Computed values

At the HSE06 on r2SCAN geometries level, an O atom (bonded to 2 Ga and 1 Zn; to 1 In, 1 Ga and 1 Zn without the defect; 2.76 Å from the defect) at interstitial H (charge -1; as a hydroxyl; nearest metals Zn at 2.3 Å, Ga at 2.3 Å, In at 2.6 Å, Ga at 2.7 Å and Ga at 3.2 Å) in glassy InGaZnO4 (remark: such values missed their lab check; a learned potential made the glass; it may ionize in a larger cell; metals trap two of the electrons, and in HSE06 such forms are almost never as stable as charge +1; includes a lasting rearrangement of the glass) shows a C_Q(¹⁷O) of 4.86 MHz.